Computed values

Crystal & Symmetry & Method & Enthalpy of formation [eV per atom] & experiment \\
\hline
tetragonal ErPt2Si2 (erbium platinum silicide) & P4/nmm & DFT (r2SCAN) & -1.15 & - \\
monoclinic La2NiMnO6 & - & hybrid DFT (HSE06) & -2.69 & - \\
orthorhombic LaZn3As3 (lanthanum zinc arsenide) & Pnma & r2SCAN+rVV10 & -0.71 & - \\
tetragonal Hf4Ni4Si7 (hafnium nickel silicide) & I4/mmm & DFT (r2SCAN) & -0.75 & - \\
Zr2Tc3Si4 & C2/c & DFT (r2SCAN) & -0.82 & - \\
cubic BaB6 (barium boride) & Pm-3m & DFT (r2SCAN) & -0.50 & formation enthalpy -79.6 kcal/mol (298 K) \\
monoclinic Zr8CO3 & C2/m & DFT-PBEsol & -1.55 & - \\
tetragonal LiLaBi2 intermetallic & P4/nmm & DFT (r2SCAN) & -0.90 & - \\